Simulation summary

Fe5Ir (Cmmm, #65)
functional: r2SCAN meta-GGA
V/N: 12 Å3/atom

Ag2HgSiSeS3 (Cm)
functional: r2SCAN meta-GGA
V/N: 23 Å3/atom

Zn5O2(AsO4)2 (P-1, #2)
functional: r2SCAN+U+rVV10
V/N: 11 Å3/atom

YCu3Ti4O12 (Im-3, #204)
functional: r2SCAN meta-GGA
V/N: 10 Å3/atom